With a mean-field microkinetic model on RPBE//rev-vdW-DF2 (worse than guessing on published processes), we obtain for Ru thermal ALD on Ru(10-11) with Ru(chd)(CO)3 as the precursor and H2 as the co-reactant (doses: 10 Pa for 2 s then 100 Pa for 10 s, with 5 s purges, chd: 1,3-cyclohexadiene) (remark: this model missed its lab check; the precursor already loosens a ligand as it lands; the model has no sink for the precursor's carbon, so any that stays limits growth; unlimited, CVD-like growth from an endless supply of gas) a net Ru loading per cycle at T = 100 °C of 17 atoms/nm².